Calculated properties

When [Y(H2PO4)(H2O)7]²⁺ dissolved in water (square antiprismatic, singlet, ligand bound by 1 phosphoryl O, protonated at phosphoryl O ×2; ligand, in any protonation state: phosphate) is calculated with B3LYP-D4/C-PCM with 12 explicit outer waters, the mean Y–O_phosphoryl distance is 2.256 Å, the average Y–OH₂ bond length is 2.436 Å, the number of hydrogen bonds accepted from the solute by outer-shell water molecules is 12 and the total number of HBs accepted from the outer solvating waters is 4.